Calculations on KLiO (space group F-43m) with r²SCAN (remark: doubtful) yield a hole effective mass mh* harmonically averaged over directions of 4.218 mₑ. Calculations on LiH3SO (space group C2/m, monoclinic) with PBEsol+D3 yield a hole effective mass mh* harmonically averaged over directions of 1.299 mₑ and a largest normal-mode wavenumber at the simulation cell's Brillouin-zone center of 3537 cm^-1. With SCAN, we obtain for the cesium sodium tantalum telluride Cs2NaTaTe4 (space group I-42m, tetragonal) a hole effective mass mh* harmonically averaged over directions of 0.888 mₑ. Calculations on NaLiRaSnSe4 (space group I-4) with PBEsol+SOC (remark: doubtful) yield a hole effective mass mh* harmonically averaged over directions of 0.516 mₑ. With PBEsol, we obtain for the calcium oxide CaO3 (space group Aea2, orthorhombic) a hole effective mass mh* harmonically averaged over directions of 1.929 mₑ, a Hill shear modulus of 26.74 GPa, a VRH-averaged elastic modulus E of 71.95 GPa, a Poisson's ratio from the Hill-averaged bulk and shear moduli of 0.346 and a longitudinal acoustic velocity (polycrystalline average) of 6.079 km s⁻¹. Calculations on the rubidium lithium cadmium sulfide RbLiCdS2 (space group I-4m2, tetragonal) with TASK yield a hole effective mass mh* harmonically averaged over directions of 1.228 mₑ. With r²SCAN, we obtain for the cesium gold sulfide CsAuS3 (space group C2/c, monoclinic) (remark: doubtful) a hole effective mass mh* harmonically averaged over directions of 1.998 mₑ. With r2SCAN+SOC, we obtain for Na2PdClBr3 (space group Amm2) (remark: doubtful) a hole effective mass mh* harmonically averaged over directions of 2.313 mₑ. With r²SCAN, we obtain for Li2SnO3 (space group Cmmm) (remark: doubtful) a hole effective mass mh* harmonically averaged over directions of 1.336 mₑ. With AK13, we obtain for the cadmium beryllium selenide CdBeSe2 (space group I-42d, tetragonal) a hole effective mass mh* harmonically averaged over directions of 0.640 mₑ. Calculations on YScAl2N4 (space group C2/m) with r²SCAN yield a hole effective mass mh* harmonically averaged over directions of 0.476 mₑ. With GLLB-SC, we obtain for Mg2Cd3ZnSe6 (space group C222) a hole effective mass mh* harmonically averaged over directions of 0.404 mₑ. With rMS-RPBEl, we obtain for magnesium germanium nitride (MgGeN2) (space group P3m1, trigonal) (remark: doubtful: the gap is so narrow that the bands may be inverted) a hole effective mass mh* harmonically averaged over directions of 0.369 mₑ. Calculations on ordered Al0.5In0.5P0.5Sb0.5 (space group Cm, monoclinic) with PBEsol yield a hole effective mass mh* harmonically averaged over directions of 0.140 mₑ, a Hill shear modulus of 30.15 GPa, a VRH-averaged elastic modulus E of 77.48 GPa, a largest normal-mode wavenumber at the simulation cell's Brillouin-zone center of 417.7 cm^-1, an enthalpy of mixing ΔH_mix from the Cm end members Al2PSb and In2PSb of -6.003 meV atom⁻¹ and a Poisson's ratio from the Hill-averaged bulk and shear moduli of 0.285. With r²SCAN, we obtain for ZnAlGaSe3Te (space group P1) a hole effective mass mh* harmonically averaged over directions of 0.370 mₑ, a largest normal-mode wavenumber at the simulation cell's Brillouin-zone center of 355.5 cm^-1 and an enthalpy of mixing ΔH_mix from the P1 end members ZnAl2Se3Te and ZnGa2Se3Te of 1.153 meV atom⁻¹. With mBJ, we obtain for PSN (Pb2ScNbO6) (space group R-3, rhombohedral) a hole effective mass mh* harmonically averaged over directions of 0.709 mₑ. Calculations on Cs3Ga3Sb2AsH3 (space group R3) with MS1 (remark: doubtful) yield a hole effective mass mh* harmonically averaged over directions of 0.123 mₑ. With r²SCAN, we obtain for Sr2BiSbO6 (space group C2/m, monoclinic) a hole effective mass mh* harmonically averaged over directions of 1.006 mₑ and a largest normal-mode wavenumber at the simulation cell's Brillouin-zone center of 682.8 cm^-1. With v2-sregTM, we obtain for ordered Cs0.5Rb0.5CaAs (space group P4mm, tetragonal) a hole effective mass mh* harmonically averaged over directions of 0.987 mₑ. With TASK, we obtain for RbMgN3O6 (space group R3, rhombohedral) (remark: doubtful) a hole effective mass mh* harmonically averaged over directions of 3.848 mₑ. Calculations on CsK4Cl5 (space group Immm) with mTASK (remark: doubtful) yield a hole effective mass mh* harmonically averaged over directions of 1.466 mₑ. With TASK, we obtain for the strontium copper phosphide SrCuP (space group F-43m, cubic) a hole effective mass mh* harmonically averaged over directions of 0.464 mₑ. Calculations on Pb2Cd2S3Te (space group Cm) with SCAN yield a hole effective mass mh* harmonically averaged over directions of 0.423 mₑ. Calculations on SrGaPO (space group P3m1) with PBEsol+D3(BJ) yield a hole effective mass mh* harmonically averaged over directions of 0.259 mₑ.